{"formula": "SnSiO₄", "sg": "No. 65", "case": "at the lattice parameters of SnGeO₄", "xc": "PBE", "softest optical mode frequency at q = 0 (negative if unstable) [cm^-1]": 149.0}
{"formula": "half-Heusler HfNiSi", "case": "+3% (001) biaxial strain", "xc": "PBEsol", "direction-averaged hole mass m_h (harmonic mean) [m₀]": 0.564, "E(ε) − E(0) [meV atom⁻¹]": 26.44, "average in-plane stress (tensile positive) [GPa]": 8.743}
{"formula": "Al₅P₄As", "sg": "No. 82", "case": "-2% (001) biaxial strain", "xc": "PBEsol", "ε_zz (z normal to the (001) plane) [%]": 2.013}
{"formula": "LaCdCr₃O₇", "sg": "No. 35", "xc": "r2SCAN", "largest on-site spin moment [Bohr magnetons]": 2.860}
{"formula": "RuZrMo₄N₆", "sg": "No. 156", "case": "uniaxial strain ∥ [11̄00]: -2%", "xc": "PBE+rVV10L", "DOS near E_F (about ±0.4 eV) [states/eV per atom]": 0.545}
{"formula": "LaAlO3", "sg": "I4/mcm", "xc": "SevenNet-0 (machine-learned potential)", "energy per atom referenced to the Pm3̄m structure [meV atom⁻¹]": -5.90}
{"formula": "hcp Fe", "sg": "No. 194", "xc": "r2SCAN+rVV10", "DOS near E_F (about ±0.2 eV) [states/eV per atom]": 1.162, "average Fermi velocity [10⁵ m/s]": 3.837}
{"formula": "W₃Mo", "sg": "No. 10", "case": "-1.6% (100) biaxial strain", "xc": "PET-OMAD-S (machine-learned potential)", "cell volume per atom [Å3/atom]": 15.4}